Simulation summary

RPBE//rev-vdW-DF2 gives H loss from SiH₃Br* to give SiH₂Br* and H* on the Si-terminated (210) facet of HfSi (axis convention b < c < a) (remark: not checked against measurements) a reaction energy (each species adsorbed separately) of 0.06 eV.

HSE06 predicts that Al-site Ag in AlGa₃P₄ in No. 215 (ordered alloy) (remark: a charge may not be stable) has a highest stable charge of 1 e.